Calculated properties

AuCuNi3Sn2 (space group P1), neutral Sn-on-Au antisite, 35-atom cell, from the pure elements
functional: DFT (r2SCAN)
formation energy: -0.31 eV

Z-phase NbCrN, neutral nitrogen monovacancy, 24-atom host supercell, chemical potentials taken from the elemental phases
functional: hybrid DFT (HSE06)
remark: doubtful: it includes the strain energy of another functional's geometry
formation energy: 2.84 eV